* amorphous InGaZnO4 of low density (5.53 g/cm³), O atom (bonded to 2 In, 1 Ga and 1 Zn; 3.24 Å from the defect) at interstitial H (charge -1; as a hydroxyl; nearest metals Zn at 2.5 Å, Zn at 2.5 Å, In at 2.6 Å, Ga at 2.7 Å and Ga at 2.9 Å): LAK on r2SCAN geometries (remark: such values missed their lab check; a learned potential made the glass; metals trap two of the electrons, and in HSE06 such forms are almost never as stable as charge +1) ¹⁷O quadrupolar coupling constant C_Q 2.54 MHz